Computed values

r2SCAN+D3(BJ) run on KRbCdFCl₃ in Imm2 (remark: doubtful: the cell and its end members may not have kept one structure) finished: energy relative to the composition-weighted average of Rb₂CdFCl₃ and K₂CdFCl₃ in their Immm forms = 0.553 meV atom⁻¹